Simulation summary

[ωB97X-D3(BJ)] gas-phase ligand-exchange reaction MoOF4 + SiH(CH3)3 → MoH(O)F3 + SiF(CH3)3: entropy of reaction at 298 K and 1 bar = 16.1 J/(mol K), change in zero-point energy on reaction = -0.7 kJ/mol